wurtzite GaN in P63mc, Be on Ga's site next to F on N's site, charge -1, C1 but nearly Cs symmetry
functional: PBEsol at r2SCAN's lattice
length of the defect's F-Be bond: 1.627 Å